Crystal & Space group & Case & Functional & Result \\
\hline
ordered HfSe$_{1.4}$Te$_{0.6}$ & #156 & neutral V$_{Te}$ defect (site 1 of 3), 45-atom cell & HISS & D(E) averaged from about 0.4 eV below to about 0.4 eV above E$_F$ 0.236 states/eV per atom \\
Al3Ga5P2Sb6 & Pm & - & DFT (PBEsol) & D(E) averaged from about 0.4 eV below to about 0.4 eV above E$_F$ 0.055 states/eV per atom; mixing enthalpy with respect to R3m Ga$_4$PSb$_3$ and R3m Al$_4$PSb$_3$ 3.215 meV/atom \\